- hcp Ru (11-22)[1-100] symmetrical tilt grain boundary containing Cu, solute coverage 1.06 atoms/nm²: DFT-PBEsol (remark: the same calculation in r2SCAN missed its lab check) energy change on moving the solute from its most stable bulk Ru site to the most stable segregation site (negative if bound) -0.27 eV